DFT results

According to PBEsol, La2MoN2O2 (P-6m2, hexagonal) (under 3 GPa) has a theoretical bandgap energy of 0.00 eV.
At the r2SCAN level, Ag2Sc2TeSe3 (Fmm2, orthorhombic) shows an elastic-constant Debye temperature TD of 143.4 K.